Q: What does HSE06 hybrid DFT give for an O atom (bonded to 1 Si at 1.65 Å and 2 Hf at 2.20 to 2.22 Å; 0.4 Å into the amorphous SiO2 from the interface) in a stack of a-HfO₂/a-SiO₂ stack (model 2) (remark: one small model of the interface)?
A: The IAO partial charge on O in the ground state is -0.87 e.